DFT-r2SCAN predicts that La on Hf's site in HfZrO4 [Pc] (net spin 1 μB at charge 0 and 0 μB at charge -1) (remark: the same atoms are lower as another defect; such values missed their lab check) has an effective phonon energy ħΩ in charge state 0, along the 0/-1 configuration coordinate of 24 meV, a lattice relaxation energy in charge state -1, starting from the relaxed structure of charge state 0 of 1.12 eV, a HR factor, q = -1, starting at the q = 0 geometry of 32, an effective phonon energy ħΩ in charge state -1, along the 0/-1 configuration coordinate of 29 meV and a photoluminescence linewidth at 0 K for recombination of a conduction-band electron with the defect in charge state 0 of 0.56 eV.